HSE06 run on B2 RuAl (Pm-3m), +4.5% shear strain between [001] and [110] finished: electronic density of states near the Fermi level (within about 0.2 eV) = 0.622 states/eV per atom, average Fermi velocity = 6.691 10⁵ m/s, strain energy per atom = 11.15 meV atom⁻¹, shear stress τ = 6.011 GPa
HSE06 run on Cs2Pd2PtSe4 (Fmmm) (remark: doubtful: it includes the strain energy of another functional's geometry) finished: mixing energy relative to Cs₂Pt₃Se₄ and Cs₂Pd₃Se₄ in the Fmmm structure = -2.969 meV atom⁻¹
r²SCAN run on Sr-Zn-Al compound Sr₂ZnAl₆ (No. 12), fixed Ca₂ZnAl₆ cell finished: calculated energy band gap = 0.00 eV
PBEsol run on K2LiIrH6 (P-3m1) finished: enthalpy of formation = -0.47 eV/atom